Computed values

With HSE06, we obtain for an Au-for-Ag substitution (Au_Ag) in AgCo₄Ta in F4̄3m, no. 216 (site fraction 1/4) (remark: doubtful: it includes the strain energy of another functional's geometry) a substitution energy of -1.2 eV.
Calculations on a Mg-for-Mo substitution (Mg_Mo) in MoTaN in P4/nmm, no. 129 (site fraction 1/8) with r2SCAN+SOC yield a substitution energy of 1.8 eV.
With rMS-RPBEl, we obtain for a N-for-Se substitution (N_Se) (next to 3 Mg and 3 Sc) in ScMgSe₂ in P3̄m1, no. 164 (site fraction 1/18) a substitution energy of 0.8 eV.
With r2SCAN+rVV10, we obtain for a Ge-for-Si substitution (Ge_Si) (4-fold site) in Co₃Si₇ in Im3̄m, no. 229 (site fraction 1/28) a substitution energy of 0.4 eV.
Calculations on a Sb-for-Sn substitution (Sb_Sn) (4-fold site) in Sn₃GaZn₄Sr₂ in P4̄m2, no. 115 (site fraction 1/12) with MACE-MPA-0 (machine-learned potential) yield a substitution energy of 0.0 eV.
Calculations on a Fe-for-Co substitution (Fe_Co) in Ga₄CoRu₂Sc in R3̄m, no. 166 (site fraction 1/4) with LDA (remark: doubtful: it includes the strain energy of another functional's geometry) yield a substitution energy of 0.4 eV.
Calculations on a Sn-for-In substitution (Sn_In) in InMg₃ in P6₃/mmc, no. 194 (site fraction 1/12) with rVV10 (remark: doubtful: it includes the strain energy of another functional's geometry) yield a substitution energy of -0.1 eV.
Calculations on an Au-for-Ti substitution (Au_Ti) in 1T-titanium disulfide (site fraction 1/9) with r2SCAN+SOC (remark: doubtful: it includes the strain energy of another functional's geometry) yield a substitution energy of 5.9 eV.
With HSE06, we obtain for Au substituting for Ir in Mg4IrZn in I4/m (1 in 10) (remark: doubtful) a substitution energy of 0.2 eV.
With OFR2, we obtain for a Ba-for-Sr substitution (Ba_Sr) in Pd₂PtSrAs in C2/m, no. 12 (site fraction 1/6) (remark: doubtful: it includes the strain energy of another functional's geometry) a substitution energy of 0.2 eV.
With r2SCAN, we obtain for Co substituting for Zn (site 4 of 7) in MgZn7O8 in R3m (1 in 21) a substitution energy of 1.1 eV.
With HSE06, we obtain for a P-for-Se substitution (P_Se) (next to 4 Mg) in Zn₂HgMg₂Se₅ in I4̄m2, no. 119 (site fraction 1/25) a substitution energy of 3.5 eV.
Calculations on Ag substituting for Ti in anti-CdI2-type Ti2O in P-3m1 (1 in 18) with PBEsol yield a substitution energy of 2.6 eV.
Calculations on a Ce-for-Sn substitution (Ce_Sn) (4-fold site) in Sn₂GeSi₃N₈ in R3m, no. 160 (site fraction 1/4) with MACE-MPA-0 (machine-learned potential) yield a substitution energy of -1.3 eV.
Calculations on Li substituting for Ni in Ni3Si in Pm-3m (1 in 24) with SevenNet-0 (machine-learned potential) yield a substitution energy of 0.0 eV.
Calculations on a Bi-for-Hg substitution (Bi_Hg) (next to 1 S and 3 Se) in Hg₂Cd₄S₅Se in P3m1, no. 156 (site fraction 1/6) with vdW-DF-cx (remark: doubtful: it includes the strain energy of another functional's geometry) yield a substitution energy of 0.8 eV.